crystal, symmetry, system, functional, remark, result
polar Pca2₁ Hf0.5Zr0.5O2 containing Sc on 6.25% of cation sites together with compensating O-site vacancies on 1.56% of O sites, -, "(111) film at 0% biaxial strain, one quasi-random Hf15Zr15Sc2O63 cell", HSE06 on r²SCAN+rVV10 geometries, not checked against measurements, computed band gap (counting any defect levels) 5.02 eV
"H-covered Ge(001)-2×1, with its top layer of Si", -, "reaction H* + H* → H2(g) (recombinative desorption; both atoms leave one Si atom) with both atoms from the first of two neighbouring top atoms that aren't dimerised (SiH-H and SiH-H), 2.56 nm² cell", RPBE//r²SCAN+rVV10, r2SCAN+rVV10 missed its lab check on barriers; the saddle covers only part of the step, activation barrier 1.90 eV; reverse barrier (from the adsorbed products) 0.49 eV
the reaction Hf(NH2)I2* → HfI2* + NH2* on Hf/N-terminated HfN(100), -, -, harmonic transition-state theory on r²SCAN+rVV10//rev-vdW-DF2, the same calculation in rev-vdW-DF2 missed its lab check on barriers, log10 of the forward rate constant in s⁻¹ (200 °C) 0.2; log10 of the forward rate constant in s⁻¹ (300 °C) 2.4; log10 of the forward rate constant in s⁻¹ (400 °C) 4.0
solution-phase reaction HF + SiH2(OH)(GeH3) → SiH2F(OH) + GeH4 (solvent: water), -, "undissociated molecules at 1 mol/L in pure water, no explicit solvent", PBE0-D3(BJ)/SMD//B3LYP-D4, checked against only a few measurements; the continuum hydrates HF too weakly, Gibbs energy of reaction at 25 °C -117.9 kJ/mol
"In-Ga-Zn oxide (amorphous, 5:1:3 metal atomic ratio)", -, "In atom (bonded to 5 O; 3.50 Å from the defect) at an O vacancy (charge +2; the missing O was bonded to 2 In and 1 Zn; nearest metals Zn at 2.0 Å, In at 2.4 Å, In at 2.5 Å, In at 3.4 Å and In at 3.5 Å)", r²SCAN, "not checked against measurements; a learned potential made the glass; without the cell's charged background, about 0.2 eV higher per unit of positive charge; with the core hole its sign may differ", initial-state In 1s binding-energy shift (relative to its element's mean in the defect-free film) 0.25 eV; initial-state In 1s binding-energy shift (relative to the same atom without the defect) 0.00 eV
"SiHCl3/Si(100) adsorption system, bare p(2×2) substrate with buckled dimers", -, "coverage 0.85 per nm², reacted: split into SiHCl2 (on Si) and Cl (on Si), 1 Si-Cl bond opened", r²SCAN+rVV10, this method missed its lab check; other products may be lower, reactive adsorption energy from the gas (negative if exothermic) -2.45 eV
amorphous In-Zn mixed oxide with a molar In-to-Zn ratio of 5:1, -, "O atom (bonded to 2 In and 2 Zn; to 3 In and 1 Zn without the defect; 2.93 Å from the defect) at an O vacancy holding two H (charge 0; as two H on metals; the missing O was bonded to 4 In and 1 Zn; nearest metals Zn at 1.7 Å, In at 2.4 Å, In at 2.6 Å, In at 2.7 Å and In at 2.7 Å)", r²SCAN, not checked against measurements; a learned potential made the glass; with the core hole its sign may differ, initial-state O 1s binding-energy shift (relative to its element's mean in the defect-free film) 0.06 eV; initial-state O 1s binding-energy shift (relative to the same atom without the defect) 0.12 eV
YVB4, Pbam, "r2SCAN structure, axes c < a < b", r²SCAN, -, mean Fermi velocity 3.03 ×10⁵ m/s
bare Cu(111), -, "reaction AlEt3 → C6H14Al* + H* (by C-H scission; AlEt3 = triethylaluminium), 0.88 nm² cell, gas at 10 Pa", transition-state theory on optB88-vdW//r²SCAN+rVV10, r2SCAN+rVV10 missed its lab check on sticking probabilities; crowded by its periodic images, Arrhenius activation energy of the reaction from the adsorbed state (250 °C) 0.79 eV; log10 of the rate constant of the reaction from the adsorbed state in s⁻¹ (250 °C) 5.7; log10 of the reverse rate constant in s⁻¹ (250 °C) 9.1; log10 of the reaction probability per collision (250 °C) -2.5
gaseous SiF(OSiH3)⁺, -, "doublet, cation of: fluoro(siloxo)silicon", ωB97X-D3(BJ), -, Si-F distance (center to ligand) 1.552 Å; Si-O distance (center to ligand) 1.538 Å; F-Si-O angle (at the central atom) 122 degrees
gaseous Al(NEt2)3, -, -, PBE0-D3(BJ), -, Al-N distance (centre to ligand) 1.786 Å; intrinsic atomic orbital charge on the central Al 1.12 e; Bader charge on the central Al 2.43 e
surface reaction SiHN(CH3)2_ads → SiN(CH3)2_ads + H_ads on single-crystal Mo(321), -, -, r²SCAN+rVV10//rev-vdW-DF2, the same calculation in rev-vdW-DF2 missed its lab check, activation barrier from the adsorbed reactant 0.08 eV
"Na single atom + V_S(top) + V_S(bottom), same column, in free-standing 1H-TaS2 monolayer", -, -, RPBE on rev-vdW-DF2 geometries, not checked against measurements, barrier to pass through the sheet from where it lands 3.23 eV
adsorbed CH2CH on Ru(0001) with preadsorbed CH at 9.8 per nm², -, 1.02 nm² cell, rev-vdW-DF2, -, shortest bond from adsorbate C to surface Ru 2.04 Å; shortest bond from adsorbate H to surface Ru 1.91 Å; longest C-H bond length within the adsorbate 1.18 Å; C-C bond length within the adsorbate 1.41 Å
an SnS-type monolayer of GeS, -, "at +4% strain along the armchair axis with the other axis held, in a form with no polar shift, on the polar form's lattice", r²SCAN+rVV10, not checked against measurements, energy relative to the polar form 1106.43 meV per 4-atom cell
single gas-phase pair of neutral O and In atoms, -, "lowest electronic state found, relative to the separate atoms", scalar-relativistic Hartree-Fock, not checked against measurements, interaction energy (0.5 Å apart) 803.0 eV; interaction energy (0.6 Å apart) 446.8 eV; interaction energy (0.7 Å apart) 261.4 eV; interaction energy (0.8 Å apart) 159.1 eV; interaction energy (0.9 Å apart) 99.59 eV; interaction energy (1 Å apart) 63.61 eV
"AlMe3 adsorbed on GaAs(110), with one OH on each top Ga and one H on each top As", -, "coverage 0.74 per nm², intact", rev-vdW-DF2//r²SCAN+rVV10, "not checked against measurements; the surface is metastable, as it has a lower form; at best metastable, as a reacted form is lower in r2SCAN+rVV10", adsorption energy (against half a free Al2Me6 molecule) -0.97 eV
amorphous Ga-Zn mixed oxide with a molar Ga-to-Zn ratio of 1:1, -, "O atom (neighbours Ga at 1.79 Å (which has 4 O), Zn at 1.93 Å (3 O), Zn at 1.96 Å (4 O); 3.35 Å from the defect) at an O vacancy (charge +1; the missing O was bonded to 4 Zn; nearest metals Zn at 1.9 Å, Zn at 1.9 Å, Zn at 2.1 Å, Zn at 2.8 Å and Ga at 3.3 Å)", HSE06 on r²SCAN geometries, not checked against measurements; a learned potential made the glass; this form is never the stable one in HSE06, isotropic ¹⁷O hyperfine coupling -42.4 MHz; principal ¹⁷O hyperfine value (smallest in size) -32.4 MHz; principal ¹⁷O hyperfine value (middle in size) -32.8 MHz; principal ¹⁷O hyperfine value (largest in size) -62.0 MHz
gas-phase reaction [AlCl2(OMe)]2 → 2 AlCl2(OMe), -, -, a collision-limit estimate on PBE0-D3(BJ), not checked against measurements, log10 of an upper bound on the high-pressure rate constant in s⁻¹ (200 °C) -11.0; log10 of an upper bound on the high-pressure rate constant in s⁻¹ (300 °C) -5.5; log10 of an upper bound on the high-pressure rate constant in s⁻¹ (400 °C) -1.6
the gas-phase dissociative ionization e⁻ + BHMeCl → BMeCl⁺ + H + 2 e⁻, -, -, r²SCAN-D4//ωB97X-D3(BJ), not checked against measurements, thermochemical threshold energy at 0 K 10.99 eV
the reaction CH3CH2CH3* → CH3CH2CH2* + H* on Ni(111), -, -, rev-vdW-DF2, -, C-H distance in the transition state (breaking bond) 1.61 Å; magnitude of the transition state's imaginary frequency (rigid slab) 853 cm-1; net Bader charge on the adsorbate in the transition state -0.11 e; zero-point correction to the forward barrier -0.16 eV
gas-phase reaction CF4 → CF3 + F, -, -, a collision-limit estimate on PBE0-D3(BJ), not checked against measurements, log10 of an upper bound on the high-pressure rate constant in s⁻¹ (200 °C) -39.5; log10 of an upper bound on the high-pressure rate constant in s⁻¹ (300 °C) -29.4; log10 of an upper bound on the high-pressure rate constant in s⁻¹ (400 °C) -22.3
the reaction Ni(dmap)* → Ni* + dmap* on Ni/Si-terminated NiSi(111), -, dmap: 1-dimethylamino-2-propoxide, r²SCAN+rVV10//rev-vdW-DF2, the same calculation in rev-vdW-DF2 missed its lab check, activation barrier from the adsorbed reactant 1.18 eV
O replacing N at the 180° (10-10) DW in wurtzite-phase AlN, -, "the zigzag inversion boundary IDB*, at -2% biaxial strain across the polar axis, charge +1, one defect per 92 Å² of wall", r²SCAN on r²SCAN+rVV10 geometries, "not checked against measurements; uncorrected for its images' field, which can attract the wall", binding energy to the wall (positive if they attract) 0.155 eV; size of its energy difference between the two domains 0.000 eV
"In-Ga-Zn oxide (amorphous, 1:3:6 metal atomic ratio)", -, "O atom (bonded to 2 Ga and 1 Zn at 1.82 to 2.02 Å), defect-free, quenched sample 1", LAK on r²SCAN geometries, such values missed their lab check; a learned potential made the glass, quadrupole coupling C_Q of ¹⁷O 4.57 MHz
substitutional vanadium at the Zr site in free-standing monolayer 1T-ZrS2, -, -, rev-vdW-DF2, -, most stable charge with Fermi level in mid gap 0.00 e
amorphous In-Zn mixed oxide with a molar In-to-Zn ratio of 1:2, -, "In atom (bonded to 5 O; to 6 O without the defect; 2.19 Å from the defect) at an O vacancy (charge 0; the missing O was bonded to 2 In and 3 Zn; nearest metals Zn at 2.0 Å, In at 2.0 Å, Zn at 2.1 Å, In at 2.2 Å and Zn at 2.5 Å)", HSE06 on r²SCAN geometries, "such values missed their lab check, which had only other elements; a learned potential made the glass; it may ionize in a larger cell; the sign means little, as η is near 1", quadrupole coupling C_Q of ¹¹⁵In 234 MHz
GaN, P63mc, "wurtzite structure, under a constant hydrostatic pressure of 4 GPa, in tension along [2-1-10], other stresses relaxed, stress and strain counted from the hydrostatic state", r²SCAN, -, volume change (at 15% tensile strain) 5.3 %; volume change (at 17.5% tensile strain) 5.7 %; volume change (at 20% tensile strain) 5.9 %; volume change (at 22.5% tensile strain) 5.5 %; volume change (at 23.8% tensile strain) 5.2 %; volume change (at 25% tensile strain) 4.6 %
MoSi2, -, "(3 2 -1) face, C11b structure, unreconstructed, vicinal to (110), lowest-energy edge termination in PBEsol at midway chemical potentials, whose least coordinated atom is Si with 5 neighbours, stoichiometric", GGA-PBEsol, not checked against measurements, work function 4.36 eV
SiClCH3(ads) → SiCH3(ads) + Cl(ads) on Si-terminated CoSi2(111), -, -, harmonic transition-state theory on rev-vdW-DF2, this method missed its lab check on barriers, "log10 of the forward rate constant in s⁻¹ (200 °C) 5.1; log10 of the forward rate constant in s⁻¹ (300 °C) 6.4; log10 of the forward rate constant in s⁻¹ (400 °C) 7.3; log10 of the backward rate constant in s⁻¹ (300 °C, per site at unit coverages) 6.4"
amorphous InGaZnO4 (cooled at 270 K/ps), -, "O atom (bonded to 1 In and 3 Zn; 2.56 Å from the defect) at an O vacancy (charge +2; the missing O was bonded to 1 In, 2 Ga and 1 Zn; nearest metals Ga at 2.1 Å, In at 2.2 Å, Ga at 2.3 Å, Zn at 2.4 Å and Ga at 3.6 Å)", LAK on r²SCAN geometries, such values missed their lab check; a learned potential made the glass, quadrupole coupling C_Q of ¹⁷O 2.04 MHz
amorphous In-Ga mixed oxide with a molar In-to-Ga ratio of 1:1, -, "O atom (of a hydroxyl; neighbours Ga at 1.96 Å (which has 5 O), In at 2.09 Å (6 O); H at 1.008 Å; 1.01 Å from the defect) at interstitial H (charge +1; as a hydroxyl; nearest metals Ga at 2.5 Å, Ga at 2.7 Å, In at 2.7 Å, In at 2.7 Å and Ga at 2.8 Å), 1 eV broadening, energy scale calibrated to ZnO's measured peak", LAK with a full core hole on r²SCAN geometries, such values missed their lab check; a learned potential made the glass, onset of the O K-edge absorption (where the cross-section reaches 0.25 Mb) 533.24 eV; centroid of the O K-edge absorption (over 528 to 548 eV) 539.75 eV; peak energy of the O K-edge absorption (1st of 2 peaks) 534.8 eV; peak energy of the O K-edge absorption (2nd of 2 peaks) 539.6 eV